Formula  Symmetry  Theory  Remark  ΔEf [eV/atom]  experiment
NaAgGa2Te4  I-4  HSE06  -  -0.54  -
HfZrCO  R3m, #160  vdW-DF-cx  -  -1.92  -
InGa4AlNSb5  Cm, #8  SCAN+rVV10  doubtful: it includes the strain energy of another functional's geometry  -0.05  -
HfO2  Pnma  HSE06  doubtful: it includes the strain energy of another functional's geometry  -3.73  HfO2 (monoclinic, P21/c): formation enthalpy -1113 kJ/mol (298 K)
lead beryllium zinc selenide PbBe2ZnSe4  Pm, #6  HSE06  -  -0.65  -
zinc gallium lead nitride ZnGa2PbN4  Pmm2, #25  rVV10  doubtful: it includes the strain energy of another functional's geometry  0.03  -
CaInSe2  P4/mmm  PBEsol  -  -1.23  -
magnesium tantalum vanadium arsenide Mg4TaVAs6  Cm, #8  r²SCAN  -  -0.39  -
zirconium tantalum silicide Zr2TaSi2  P4/mbm, #127  r²SCAN  -  -0.89  -
intermetallic Hf2CoCu  Fm-3m, #225  r2SCAN+rVV10  -  -0.18  -
In2Al2N3Sb  Pm, #6  r²SCAN  -  -0.35  -
Sr3CaS2O2  Cmmm, #65  PBEsol  -  -2.26  -
beryllium zinc mercury telluride BeZnHgTe3  Cc, #9  HSE06  -  -0.45  -
In2B3P4As  R3m  r²SCAN  -  -0.08  -
intermetallic MgZr6Al  P4/mmm, #123  LDA  -  -0.17  -
Al3GaSe2S2  Pm, #6  SCAN+rVV10  -  -0.88  -
hafnium zirconium titanium sulfide HfZrTiS6  Cm, #8  r2SCAN+D3(BJ)  -  -1.77  -
Sn3S5Se  Cm  r2SCAN+D3(BJ)  -  -0.57  -
ScHf5  P-62m  r2SCAN+SOC  -  -0.01  -
KCaAs  P4/nmm  mBEEF  -  -0.97  -
K4NiSb2S8  P-1, #2  WC  doubtful: it includes the strain energy of another functional's geometry  -0.68  -
SnGe5  P63mc  r2SCAN+SOC  doubtful: it includes the strain energy of another functional's geometry  0.06  -
intermetallic Mg3RhCu2  P4/mmm, #123  r²SCAN  -  -0.23  -
intermetallic BaSrGa2Sn2  P4mm, #99  PBEsol  -  -0.44  -